Formula  Space group  System  Functional  Result
CdHgSeTe  R3m  (11-20) face, 4.5 Å film  PBEsol  electron affinity χ 3.88 eV
SnSi4C5  R3m  neutral C_{Si} defect (site 3 of 4), 40-atom cell  GFN1-xTB (tight binding)  calculated largest E_g near the Fermi energy 1.682 eV; calculated HOMO-LUMO energy gap ΔE_HL 1.682 eV
AlGa3As4  Pm-3m  Hg_{Al} defect, 1 in 4  r2SCAN  near-Fermi-level density of states (DOS, window half-width ≈ 0.4 eV) 0.489 states/eV per atom
IrNiSi2  -  film, in (010) orientation,, about 12 Å thick (on the ordered crystal's own axes)  PBE  lattice parameter along the a axis 3.319 Å; unit-cell parameter b 5.418 Å; mean nearest-neighbor separation 2.327 Å; height difference Δz between the highest and lowest atoms 10.77 Å